With r²SCAN+rVV10 with HSE06 band edges, we obtain for Cd-site Ru in ordered Mg$_{0.75}$Cd$_{0.25}$Te in P$\bar{4}$3m (an ordered alloy) (remark: spin-orbit coupling matters here, and is left out; less sure for a partly filled d or f shell; the host's gap may be too narrow) a (2+/+) level relative to the valence band maximum of 0.44 eV, a (2+/+) level's depth below the conduction band minimum of 2.32 eV, a (+/0) level relative to the valence band maximum of 0.87 eV, a (+/0) level's depth below the conduction band minimum of 1.88 eV, a (0/-) level relative to the valence band maximum of 1.84 eV and a (0/-) level's depth below the conduction band minimum of 0.92 eV.

Calculations on migration of the N interstitial in vanadium aluminium carbide (V$_{2}$AlC) in P6$_{3}$/mmc with RPBE on rescaled r²SCAN geometries (remark: not checked against measurements) yield a migration energy E$_{m}$ within the (001) plane excluding ZPE of 1.86 eV and an E$_{m}$ in the (001) plane (incl. r2SCAN ZPE) of 1.83 eV.